{"formula": "Zr₂NbReS₈", "sg": "Imm2, no. 44", "case": "-0.75% uniaxial strain along [001]", "xc": "r2SCAN+D3(BJ)", "maximum first-shell bond length around niobium [angstrom]": 2.499, "average transverse strain [%]": 0.203}